[PET-MAD-S 1.6 (machine-learned potential)] LaLu5IrTe2 (Amm2): heat of formation = -0.86 eV atom⁻¹
[mBEEF] Ge2AlTaO6 (R-3): calculated minimum direct energy gap = 2.935 eV
[GGA-PBEsol] BaYAlO4 (Imma): heat of formation = -3.02 eV atom⁻¹
[optB86b-vdW] LiVIrAl (F-43m): G_VRH = 94.11 GPa, polycrystalline Young's modulus (Hill) = 238.4 GPa, elastic constant C11 = 246.9 GPa, elastic constant C12 = 132.3 GPa, elastic constant C44 = 131.3 GPa, VRH Poisson's ratio = 0.267
[GGA-PBEsol] Nb2MnCu9 (P4/mmm) (remark: not the ground state): N(E) within ~0.4 eV of EF = 1.181 states/eV per atom, near-EF spin polarization = -19.60 %, maximum site-projected spin moment = 3.787 μ_B
[LDA] PbBiPO6 (P312): lowest optical phonon frequency at Γ (imaginary shown as negative) = 69.44 cm^-1
[GFN1-xTB (tight binding)] Rh (Fm-3m), (110)-plane biaxial strain: -2%: elastic strain energy = 10.81 meV per atom, average in-plane normal stress (+ tensile, − compressive) = -6.173 GPa
[HSE06] Ge6SnSi3C6 (Pm): mean atomic volume = 14.0 Å³ per atom